gas-phase reaction Hf(CF3)(NMe2)3 → Hf(CF3)(NMe2)2 + NMe2 by PBE0-D3(BJ) => Hf-N distance to the leaving ligand in the reactant 2.009 Å, total Wiberg-Mayer bond order to the leaving ligand 1.05, relaxed force constant of the bond that breaks 328 N/m, Bader charge on the leaving ligand in the reactant -0.56 e, electronic dissociation energy to unrelaxed fragments 432 kJ/mol
gas-phase reaction Hf(NMe2)3(Me-amd) → Hf(NMe2)2(Me-amd) + NMe2, Me-amd: N,N'-dimethylacetamidinato by PBE0-D3(BJ) => Hf-N distance to the leaving ligand in the reactant 2.059 Å, total Wiberg-Mayer bond order to the leaving ligand 0.88, relaxed force constant of the bond that breaks 270 N/m, Bader charge on the leaving ligand in the reactant -0.63 e, electronic dissociation energy to unrelaxed fragments 405 kJ/mol